According to a mean-field microkinetic model on optB88-vdW//rev-vdW-DF2 (worse than guessing on published processes), Cu on Cu(111) by thermal ALD, Cu(P(CH3)3)(acac)/Al(CH3)3 (doses: 10 Pa for 2 s then 100 Pa for 10 s, with 5 s purges, acac: acetylacetonate) (remark: this model missed its lab check; the model has no sink for the precursor's carbon, so any that stays limits growth; growth, off the film's composition, with solid Al2O3 favoured; the co-reactant alone keeps depositing its own metal; not yet steady) has a net Cu atom uptake per ALD cycle at 400 °C of 0.25 atoms/nm².